DFT results

With r²SCAN+rVV10, we obtain for rutile TiO2 with 2 La for Ti and 1 O vacancy in 8 formula units (lowest arrangement found, (101) film clamped to the lattice of MoO2, space group P1) (remark: not checked against measurements; the rutile cell is probably only metastable; the rutile cell is partly reconstructed; for one orientation of the dopants; the film keeps a shear from its dopants' order) a strain applied to the film plane via the basal-plane lattice parameter (tension positive) of -2.82 % and a c-parameter misfit strain imposed on the film plane (+ tensile, − compressive) of -9.96 %.
Calculations on the F-N complex (off-center substitutional F at the Ru site, interstitial N) in hexagonal Ru [P63/mmc, No. 194] (96-site supercell, 2.42 Å apart, sharing no host neighbours, F beside 3 Ru, N beside 5 Ru) with PBEsol on rescaled r²SCAN geometries (remark: not checked against measurements; may include binding to the vacancy beside F; the interaction reaches far, so further shells and periodic images may matter) yield a binding energy E_b (positive values indicate an attractive interaction) of 1.302 eV.
Calculations on a substitutional Cu impurity at the Ge site (CuGe) in tetragonal GeO2 (net spin 2 μB at charge -1 and 1 μB at charge -2) with HSE06 + one-dimensional multiphonon theory (remark: such values missed their lab check badly, and real capture can be far faster) yield a direct MPE electron capture cross section at 300 K (initial charge -1) of 9.6e-18 cm², a direct MPE electron capture cross section at 150 K (initial charge -1) of 3.9e-18 cm², a direct MPE electron capture cross section at 450 K (initial charge -1) of 1.5e-17 cm², an electron capture coefficient C_n at 300 K by direct multiphonon capture, initial charge state -1 of 2.1e-10 cm³/s and an activation energy of the electron capture cross-section near 300 K, charge state -1 of 0.03 eV.
Calculations on diffusion of interstitial Cl in tetragonal Ti2CN [I41/amd, No. 141] (at rest Cl takes a site of C and pushes that atom out) with DFT-r2SCAN (remark: not checked against measurements; the lowest interstitial has a host atom off its site, which may take a high barrier to reach; in the undisturbed crystal it would dissolve less, bind to vacancies much more strongly and perhaps move faster; the small cell strains the interstitial, raising its energy; the small cell strains the saddle, raising its energy; a lower path may have been missed; reaching this path from the most stable site may cost more) yield an activation barrier for 3D migration neglecting zero-point vibrational energy of 4.28 eV and a ZPE-corrected migration barrier for 3D diffusion of 4.27 eV.
Calculations on the first transition state in the aqueous cleavage of the Sc-N bond of ScCl2(H2O)-NHSc(OH)2(H2O) (a cluster model of ScN) by HF2⁻ (3 further explicit waters, etchant at 1 mol/L, a path on which the metal first binds the new group; at this point: Sc-F forms) with B3LYP-D4/C-PCM yield a r(Sc–N_leaving) of 2.194 angstrom, an abs(ν_imag) of 132 cm^-1, an incipient Sc–F bond length of 2.661 angstrom and a bond angle between the attacking and departing groups of 79 °.
Calculations on ZrCl4 adsorbed on Al-terminated D023-ZrAl3(110) with r²SCAN+rVV10//rev-vdW-DF2 (remark: the same calculation in rev-vdW-DF2 missed its lab check on binding energies) yield a harmonic Gibbs free energy of adsorption at 10 Pa and 200 °C of -1.23 eV, a harmonic Gibbs free energy of adsorption at 10 Pa and 300 °C of -0.96 eV and a harmonic Gibbs free energy of adsorption at 10 Pa and 400 °C of -0.70 eV.
With PBEsol on r²SCAN geometries, we obtain for a substitutional Ag impurity at the Ni site (AgNi) in cubic NiSi2 [Fm-3m, No. 225] (rich limits set by the pure elements or spontaneous vacancies, ignoring other compounds) (remark: not checked against measurements) a defect formation energy of dissolved Ag, Ni-rich chemical potentials, bulk Ag reference of 3.51 eV and a defect formation energy of dissolved Ag, Si-rich chemical potentials, bulk Ag reference of 2.15 eV.
Calculations on a near-interface Si dangling-bond defect backed by one Si and two O in SiO2 on Si(111) (1.4 Å into the amorphous SiO2 from interface 1, total charge 0, reaction: Si• + HCl → Si-Cl + H) with r²SCAN+rVV10 + transition-state theory with a kT/h prefactor (remark: one path at one site in one model; the released atom ends up bonded, not free; more than one step, with one saddle converged; not checked against measurements) yield a common logarithm of the zero-point-corrected back-reaction rate in s⁻¹ at 125 °C of -3.7 and a common logarithm of the zero-point-corrected back-reaction rate in s⁻¹ at 400 °C of 3.3.
Calculations on an O atom (of a hydroxyl; neighbours Zn at 2.03 Å (which has 5 O), In at 2.27 Å (6 O), In at 2.36 Å (5 O); H at 0.984 Å; 0.98 Å from the defect) at interstitial H (charge +1; as a hydroxyl; nearest metals Zn at 2.5 Å, Zn at 2.6 Å, Zn at 2.6 Å, In at 2.6 Å and In at 2.8 Å) in amorphous In-Zn oxide (In:Zn = 1:1) with DFT-r2SCAN (remark: not checked against measurements; a learned potential made the glass; without the cell's charged background, about 0.2 eV higher per unit of positive charge; with the core hole its sign may differ) yield an O 1s binding energy shift in the initial-state approximation, relative to the O mean in the pristine film of 0.54 eV and an O 1s binding energy shift in the initial-state approximation, relative to the same atom without the defect of 0.76 eV.
Calculations on an extra Ti atom in amorphous Al3O3N (charge +3, mean over cells) with DFT-r2SCAN (remark: a learned potential made the glass) yield a Bader charge of Ti at the transition state of migration of 1.88 e, a transition-state total magnetic moment for migration of 1 μB, a first-neighbor distance of Ti at the saddle point for migration of 1.92 angstrom and a strain energy of the amorphous host at the migration saddle point of 6.50 eV.
With DFT-r2SCAN, we obtain for an extra In atom in densified amorphous SiO2 (charge +3, Fermi level at mid-gap, mean over cells' lowest sites) (remark: not checked against measurements; the glass is a bond-switching model) a heat of solution relative to bulk In of 5.53 eV and an incorporation energy relative to an isolated In atom of 3.13 eV.
With DFT-r2SCAN, we obtain for a H–Ge defect pair (H_i–Ge_Si) in beta-Si3N4 [P63/m, No. 176] (net spin 0 μB at charge +1 and 1 μB at charge 0) (remark: it has rearranged away from the named sites; one charge is never the lowest (negative U); this method missed its lab check) a (0/1+) donor level above the valence band of 2.90 eV and a (0/1+) donor level below the conduction band of 2.09 eV.
With harmonic transition-state theory on rev-vdW-DF2, we obtain for the reaction IrCp(CO)2* + O* → IrCp(CO)* + CO2* on Ir(111) precovered with 7.4 O per nm² (1.61 nm² cell) (remark: this method missed its lab check on clean surfaces' barriers; the barrier may be far too high, as the path may not begin at the reactant's lowest pose; may be too fast, as any rise to the separated fragments isn't counted) a lg(k_f/s⁻¹) at 200 °C, site-normalised, unit coverages of 1.4, a lg(k_f/s⁻¹) at 300 °C, site-normalised, unit coverages of 3.5 and a lg(k_f/s⁻¹) at 400 °C, site-normalised, unit coverages of 4.9.
Calculations on the aqueous cleavage of the Si-N bond of SiF3-N(SiH3)2 (a cluster model of silicon nitride) by HF2⁻ (4 further explicit waters, etchant at 1 mol/L, associative path) with ωB97M-V/C-PCM//B3LYP-D4 (remark: this method missed its lab check) yield a Gibbs free energy change for forming the third intermediate (adduct) from the isolated reactants at 25 °C of -62.6 kJ mol⁻¹, a Gibbs free energy of the fourth transition state (Si-N bond cleavage) relative to the separated reactants at 25 °C of -53.1 kJ mol⁻¹ and a product-complex free energy at 25 °C, referenced to the free reactants of -77.6 kJ mol⁻¹.
Calculations on a Zn atom (bonded to 4 O; 3.68 Å from the defect) at interstitial H (charge -1; as H on metal; nearest metals Ga at 1.5 Å, Zn at 2.1 Å, Ga at 2.7 Å, Zn at 2.9 Å and Ga at 3.1 Å) in amorphous gallium zinc oxide with an atomic Ga:Zn ratio of 1:1 with DFT-r2SCAN (remark: such values missed their lab check; a learned potential made the glass; usually not the lowest form at this charge; includes a lasting rearrangement of the glass) yield a QCC C_Q for Zn-67 of -19.0 MHz and an EFG asymmetry parameter η of 0.22.
Calculations on a Ga atom (bonded to 4 O; 3.26 Å from the defect) at an O vacancy holding one H (charge +1; as H on metal; the missing O was bonded to 2 In, 1 Ga and 1 Zn; nearest metals Ga at 1.8 Å, Zn at 2.1 Å, In at 2.2 Å, In at 2.5 Å and In at 3.4 Å) in In-Ga-Zn oxide (amorphous, 3:2:1 metal atomic ratio) with DFT-r2SCAN (remark: not checked against measurements; a learned potential made the glass; without the cell's charged background, about 0.2 eV higher per unit of positive charge; with the core hole its sign may differ) yield a Ga 1s binding energy shift in the initial-state approximation, relative to the Ga mean in the pristine film of 0.08 eV and a Ga 1s binding energy shift in the initial-state approximation, relative to the same atom without the defect of 0.03 eV.